DFT results

ordered InAs0.5P0.5(110) (I-42d, #122) by DFT (r2SCAN) => IP 5.3 eV
Ca2Li3PN4 (P2_1/m, #11) by DFT (r2SCAN) => bulk modulus K 91 GPa
natisite-type VLi2SiO5 by DFT (r2SCAN) => calculated density 3.21 g cm⁻³, decomposition energy (negative if stable) -7 meV/atom, E_coh per atom 5.69 eV per atom
AlAgSiTe4 (I-4, #82) by r2SCAN+rVV10 => calculated VBM–CBM gap 1.6 eV